Calculated properties

tetragonal Sb2InSn in P4/mmm, No. 123, under biaxial strain of -3% in the (001) plane / optB88-vdW (remark: doubtful: the k-mesh, or the interpolation on it, may be too coarse) / density of states within about 0.2 eV of the Fermi level: 0.551 states/eV per atom / mean Fermi velocity: 8.441 10⁵ m/s
TiW2Al5 in P4/mmm / HSE12s / density of states within about 0.2 eV of the Fermi level: 0.339 states/eV per atom
hexagonal MnFe3 in P63/mmc, No. 194 / r2SCAN+SOC / density of states within about 0.2 eV of the Fermi level: 0.993 states/eV per atom / largest spin moment on one atom: 3.116 μB / largest orbital moment on one atom, in size: 0.038 μB
trigonal Cu7Pd2 in P-31m, No. 162 / optPBE-vdW / density of states within about 0.2 eV of the Fermi level: 0.352 states/eV per atom